Computed values

Within PBEsol+D3, the (11-20) surface plane of SrInAlGe₂ (P3m1) (6.5 Å thin film) is found to have a density of states N(E) averaged over approximately E_F ± 0.2 eV of 0.294 states/eV per atom. Within r2SCAN+SOC, a neutral As-on-Sc antisite (next to 2 As, 1 S and 3 Te) in Sc8As3Te4S (R-3m) (32-atom cell) is found to have a density of states N(E) averaged over approximately E_F ± 0.4 eV of 0.428 states/eV per atom. Within DFT-PBEsol, the (11-20) surface plane of SmTlS₂ (R-3m) (6.1 Å thin film) is found to have a net magnetic moment μ of 1.3 Bohr magnetons per atom. Within rVV10, In₆Ga₂TeSe₇ (Cm) is found to have an enthalpy of formation of -0.5 eV/atom. Within DFT-HSE06, the (110) surface plane of W₄Pt₅Cu (P4/mmm) (7.7 Å thin film) is found to have an E_vac − E_F of 4.8 eV. A neutral palladium antisite on the lanthanum site in La₂Ir₃PdAl₄ (P-4m2) (40-atom cell, μ_i = μ_i(pure element)) was studied in r2SCAN+SOC (remark: doubtful: it includes the strain energy of another functional's geometry), where its defect formation energy equals 2.7 eV. Within PET-OMat-S (machine-learned potential), a neutral cobalt antisite on the nickel site in Ir₂RhCo₄Ni (P4/mmm) (32-atom cell, μ_i = μ_i(pure element)) is found to have a defect formation energy of 0.0 eV. Within DFT-r2SCAN, a neutral vacant nitrogen site in BaLaNO (Pmc2₁) (32-atom supercell) is found to have a cell spin magnetic moment of 1 μB and a maximum spin magnetic moment on a single atom of 0.027 μB. Within PET-OMat-S (machine-learned potential), a neutral Ni vacancy (site 3 of 7) in CoPdNi14 (Amm2) (48-atom cell, from the pure elements) is found to have a defect formation energy of 1.6 eV. Within DFT-HSE06, a neutral vacant boron site (site 5 of 6) in B₆As₅Sb (Pm) (48-atom supercell) is found to have a calculated largest energy gap near the Fermi level of 0.698 eV and a calculated E_LUMO − E_HOMO of 0.000 eV. Within SevenNet-l3i5 (machine-learned potential), Li3OsO4 (C2/m) (remark: not the ground state; without LO-TO splitting) is found to have a highest-frequency Γ mode without LO–TO splitting of 690 cm-1. The (001) surface of Ti3Ni2Si4 (C2/m) (20.4 Å film) was studied in DFT-HSE06 (remark: doubtful: it includes the strain energy of another functional's geometry), where its surface energy σ equals 1.8 J/m2. Sodium substituting for lanthanum in LaNiO₃ (R-3c) (substituted fraction x = 1/8) was studied in DFT-r2SCAN (remark: doubtful), where its density of states N(E) averaged over approximately E_F ± 0.4 eV equals 0.156 states/eV per atom, its cell spin magnetic moment equals 6 μB and its maximum spin magnetic moment on a single atom equals 0.867 μB. Within AM05, the (100) surface plane of Sc₅CO₅ (C2/m) (14.2 Å thin film) is found to have a density of states N(E) averaged over approximately E_F ± 0.2 eV of 0.348 states/eV per atom. Neutral interstitial carbon in Ti₈Sn (I4/mmm) (supercell of 27 atoms, under tin-rich conditions) was studied in DFT-PBEsol, where its defect formation energy equals -1.8 eV. Within MACE-MPA-0 (machine-learned potential), the (110) surface plane of MgAuIn (F-43m) (9.1 Å thin film) is found to have a surface energy σ of 0.6 J/m2. La₂Pt₄GaAl₃ (P-4m2) was studied in DFT-r2SCAN, where its unit-cell edge length a equals 4.342 angstrom and its c-axis lattice parameter equals 10.34 angstrom. Within DFT (LDA), zinc substituting for tin in Ti₃Sn (Pm-3m) (x_Zn = 25%) is found to have a density of states N(E) averaged over approximately E_F ± 0.4 eV of 1.435 states/eV per atom. Within r2SCAN+D3(BJ), phosphorus substituting for sulfur in In₃Se₂S (C2/m) (substituted fraction x = 1/6) is found to have a calculated E_LUMO − E_HOMO of 0.000 eV. The (100) surface plane of CsCuBr₃ (I4/mmm) (7.3 Å thin film) was studied in DFT-HSE06, where its electron affinity (EA) equals 5.7 eV. Potassium substituting for molybdenum in α-MoB₂ (P6/mmm) (substituted fraction x = 1/8) was studied in DFT-HSE06, where its density of states N(E) averaged over approximately E_F ± 0.4 eV equals 0.329 states/eV per atom. Gold substituting for magnesium in Mg₂V₂O₇ (C2/c) (substituted fraction x = 1/8) was studied in DFT-PBEsol, where its cell spin magnetic moment equals 1 μB and its maximum spin magnetic moment on a single atom equals 0.410 μB. The (10-10) surface plane of Ca₂Au₆Sb (P-3m1) (11.0 Å thin film) was studied in DFT-r2SCAN, where its E_vac − E_F equals 3.8 eV. Within revTPSS, PbSiGe₆ (I-4) (remark: doubtful: it includes the strain energy of another functional's geometry) is found to have an enthalpy of formation of 0.1 eV/atom. Within DFT-r2SCAN, MgZnAl (P-62m) is found to have a density of states N(E) averaged over approximately E_F ± 0.4 eV of 0.316 states/eV per atom. Within AM05, Pt substituting for Au (next to 10 Au and 2 Ni) in NiAu7 (Fm-3m) (1 in 28) (remark: doubtful) is found to have a density of states N(E) averaged over approximately E_F ± 0.4 eV of 0.556 states/eV per atom. A two-dimensional structure of TaSe₂ (R-3m) (4-layer slab) was studied in rVV10, where its density of states N(E) averaged over approximately E_F ± 0.2 eV equals 0.587 states/eV per atom. Al₅P₃As₂ (Cm) was studied in DFT-HSE06, where its minimum nearest-neighbour distance equals 2.372 angstrom. Ti6O7 (C2/m) was studied in DFT-r2SCAN, where its unit-cell edge length a equals 9.878 angstrom, its lattice parameter b equals 5.817 angstrom and its c-axis lattice parameter equals 5.065 angstrom. Germanium substituting for silicon in Hf₃C₂Si (P6₃/mmc) (x_Ge = 12.5%) was studied in DFT-HSE06, where its density of states N(E) averaged over approximately E_F ± 0.4 eV equals 0.237 states/eV per atom. A neutral lanthanum antisite on the platinum site in SrLaPt₂P₂ (P6₃/mmc) (48-atom cell, μ_i = μ_i(pure element)) was studied in r2SCAN+D3(BJ)-ATM, where its defect formation energy equals 2.5 eV. The (110) surface plane of Cs₅H₄Br (C2/m) (13.0 Å thin film) was studied in BEEF-vdW (remark: doubtful: it includes the strain energy of another functional's geometry), where its surface energy σ equals 0.2 J/m2.